First-principles data

At the HSE06 level, germanium replacing arsenic (GeAs) in ZB indium monoarsenide (remark: spin-orbit coupling matters here, and is left out; may be too deep; this method missed its lab check) shows a transition level above valence band (0/-1) of 0.18 eV and a transition level below conduction band (0/-1) of 0.25 eV. When InAs (F-43m) is measured, the defect level above the valence band is 14 meV, or 0.014 eV (for Ge, acceptor, As site). When InAs (zincblende, F-43m) is measured, the defect level above the valence band is 0.014 eV (for Ge, shallow acceptor). According to LDA, the Ga2Se3 analogue of monolayer α-In2Se3 (at -1% biaxial strain, in a form with sixfold metals and the middle anion centred (AbCaB), on the polar form's lattice) (remark: not checked against measurements; the gap closes away from the polar form, so it's sensitive to the k-mesh) has an energy relative to the polar form of 291.38 meV per 5-atom cell. At the PBEsol on rescaled r2SCAN geometries level, a free-standing 1.72 nm thick (110) film of PtAl [P213] (30 atomic layers, both faces Al-terminated and cut 0.65 Å above the next Al/Pt layer, 300 K, current along [001]) (remark: not checked against measurements) shows a ballistic conductance per width of 7.28 G₀/nm, a ballistic conductance per cross-sectional area of 0.328 ×10¹⁵ S/m², a ratio to the bulk's ballistic conductance per area of 1.57 and a ratio to the bulk's conductivity (at the same constant relaxation time) of 1.07. At the r²SCAN level, Ge [Fd-3m] (in tension along [211], other stresses relaxed) (remark: on a k-mesh that may miss the band edges) shows a calculated band gap (at 12.5% tensile strain) of 0.00 eV, a calculated band gap (at 15% tensile strain) of 0.00 eV, a calculated band gap (at 17.5% tensile strain) of 0.00 eV, a calculated band gap (at 20% tensile strain) of 0.00 eV and a calculated band gap (at 22.5% tensile strain) of 0.00 eV.